Computed values

Task: estimate the LAK on r²SCAN geometries result for an H atom (neighbours Ga at 1.68 Å (which has 4 O), Ga at 1.93 Å (3 O); nearest O at 2.58 and 2.60 Å) at an O vacancy holding one H (charge 0; as H on metal; the missing O was bonded to 3 Ga; nearest metals Ga at 1.7 Å, Ga at 1.9 Å, Ga at 2.2 Å, Ga at 3.0 Å and Zn at 3.4 Å) in InGaZnO4 quenched into the amorphous state at 3 K ps⁻¹ (remark: not checked against measurements; a learned potential made the glass; this form is never the stable one in HSE06).
Answer: isotropic hyperfine constant A_iso of ¹H 143 MHz, A_min(¹H) (hyperfine principal value of smallest magnitude) 133 MHz, ¹H hyperfine interaction along the principal axis of second-strongest coupling 134 MHz and principal ¹H hyperfine coupling constant of greatest magnitude 161 MHz